DFT results

Q: What does r2SCAN give for Pb substituting for Nb in orthorhombic Zr2TaNbN4 (Pmm2, #25) (1 in 4)?
A: The lattice parameter along the a axis is 3.114 angstrom, the b is 5.570 angstrom, the lattice parameter c is 5.372 angstrom, the ⟨d⟩ from the doped site to its 6 NNs is 2.440 angstrom and the volumetric strain based on volume per atom is 3.078 %.

Q: What does r2SCAN give for hexagonal ordered Mg0.25Zn0.75 (P63/mmc, #194) (remark: doubtful: the cell and its end members may not have kept one structure)?
A: The mixing enthalpy (reference states: Mg and Zn, both in space group P63/mmc) is -55.89 meV atom⁻¹.

Task: estimate the RPBE result for orthorhombic HfGeO4 (hafnium germanate) (Cmmm, #65) (under -0.8% of biaxial strain in the (010) plane (on the ordered crystal's own axes)).
Answer: calculated maximum bandgap in the neighbourhood of the Fermi energy 1.727 eV and calculated energy gap between occupied and unoccupied states 1.727 eV

Task: estimate the r2SCAN result for the (010) surface of Al3PAsSb (Cm) (8.2 Å film) (remark: doubtful: it includes the strain energy of another functional's geometry).
Answer: E_surf 0.77 J m⁻²

Task: estimate the HSE06@PBE result for a (001) slab of tetragonal Na4OBr2 (I4/mmm, #139) (21.8 Å film).
Answer: electron affinity 1.65 eV

Q: What does LDA give for an atomically thin sheet of monoclinic Sc2BiSbSe4Te2 (Cm, #8) (1 layer) (remark: doubtful)?
A: The average electron effective mass is 0.64 m0.

Q: What does PET-OMat-S (machine-learned potential) give for a (110) slab of ThSi2-type barium digermanide (6.7 Å film)?
A: The E_surf is 0.44 J m⁻².

Task: estimate the PBEsol result for neutral H in an interstitial position in tetragonal K2MnF4 (potassium tetrafluoromanganate(II)) (I4/mmm, #139) (28-atom cell).
Answer: largest atomic shift in the host crystal 1.992 angstrom

Task: estimate the HSE06@PBE result for an atomically thin sheet of rhombohedral Bi2Te2S (R3m, #160) (1 layer) (remark: doubtful).
Answer: electron affinity 3.86 eV

Q: What does PBE give for a (100) slab of monoclinic GeSiN2O (P21, #4) (19.3 Å film)?
A: The valence band maximum below the vacuum level is 6.76 eV.

Q: What does vdW-DF-C09 give for a sheet of H4SnN2F2 (C2/m) (1 layer) (remark: doubtful: it includes the strain energy of another functional's geometry)?
A: The formation enthalpy is -1.03 eV/atom.

Q: What does PBEsol give for tetragonal YTh (P4/mmm, #123)?
A: The density of states within about 0.4 eV of the Fermi energy is 1.396 states/eV per atom and the isotropic Young's modulus in the Voigt–Reuss–Hill (VRH) scheme is 81.33 GPa.

Task: estimate the r2SCAN result for the (100) surface of BaIn2SiGe (I4mm) (9.2 Å film) (remark: doubtful: it includes the strain energy of another functional's geometry).
Answer: E_surf 0.44 J m⁻²

Q: What does PBE+D3 give for a (101) slab of defect stannite zinc indium selenide (I-42m, #121) (15.3 Å film) (remark: doubtful: it includes the strain energy of another functional's geometry)?
A: The E_surf is 0.61 J m⁻².

Q: What does r2SCAN+D3(BJ)-ATM give for chalcopyrite GaP0.5As0.5?
A: The average high-frequency dielectric constant is 10.25 and the directionally averaged long-wavelength refractive index is 3.201.

Q: What does PBEsol give for monoclinic Sc2TiSiO7 (Cm, #8) (remark: doubtful)?
A: The average electron effective mass is 3.32 m0.

Task: estimate the SCAN result for orthorhombic ordered AlP0.5As0.5 (Pmn21, #31) (remark: doubtful).
Answer: directional harmonic mean hole mass ⟨1/mh*⟩⁻¹ 0.454 m0

Q: What does r2SCAN+D3(BJ) give for the (110) surface of Na3Cl2Br (I4/mmm) (5.7 Å film)?
A: The electron affinity is 1.35 eV.

Task: estimate the PBE result for a (001) slab of beta-manganese monoboride (4.1 Å film) (remark: doubtful).
Answer: average nearest-neighbor distance ⟨dNN⟩ 1.880 angstrom, film thickness (nucleus to nucleus) 2.952 angstrom and min. internuclear distance 1.656 angstrom

Task: estimate the LDA result for an atomically thin sheet of monoclinic BiInSb2Te6 (Cm, #8) (1 layer) (remark: doubtful).
Answer: valence band maximum below the vacuum level 5.37 eV

Q: What does PBEsol give for a neutral Ba vacancy (site 1 of 2) in hexagonal perovskite Ba3CaRu2O9 (30-atom cell) (remark: doubtful: the cell isn't fully relaxed)?
A: The net μ_spin per cell is 5.054 μB and the maximum local spin moment is 1.023 μB.

Task: estimate the PBEsol result for neutral Si on the Ti site (site 1 of 2) in monoclinic La2Ti2SiO9 (C2/m, #12) (28-atom cell, from the pure elements).
Answer: formation energy 1.12 eV

Task: estimate the r2SCAN+D3(BJ) result for Ga3AlAsSb3 (P3m1).
Answer: density of states within about 0.4 eV of the Fermi energy 0.032 states/eV per atom

Task: estimate the r2SCAN+D3(BJ) result for trigonal WMoS3Te (P3m1, #156).
Answer: lattice parameter along the a axis 3.252 angstrom and lattice parameter c 12.82 angstrom

Q: What does PET-MAD-S 1.6 (machine-learned potential) give for a (100) slab of BCT-zinc(II) oxide (8.3 Å film)?
A: The E_surf is 0.75 J m⁻².

Task: estimate the HSE06@PBE result for trigonal ordered AlP0.5Sb0.5 (P3m1, #156).
Answer: calculated bandgap energy 0.91 eV

Q: What does HSE06@PBE give for a (100) slab of orthorhombic Ga2AlAsSb2 (Imm2, #44) (6.4 Å film)?
A: The calculated minimum vertical band gap is 0.904 eV.

Q: What does LDA give for a neutral H interstitial in AlVC2 (P63mc) (32-atom cell) (remark: doubtful)?
A: The calculated maximum bandgap in the neighbourhood of the Fermi energy is 0.513 eV.

Q: What does r2SCAN give for a sheet of Ge6As5P (remark: doubtful)?
A: The electron affinity is 3.77 eV.

Task: estimate the PBE result for P substituting for As in Ba-122 (Ba-122) (25% P) (remark: doubtful).
Answer: density of states within about 0.4 eV of the Fermi energy 0.746 states/eV per atom

Task: estimate the PBEsol+D3 result for monoclinic CdHgZn2Se2S2 (Pm, #6).
Answer: directional harmonic mean hole mass ⟨1/mh*⟩⁻¹ 0.145 m0

Q: What does PBEsol give for the (010) surface of TiTaAl4 (Amm2) (3.9 Å film) (remark: doubtful: it includes the strain energy of another functional's geometry)?
A: The E_surf is 2.01 J m⁻².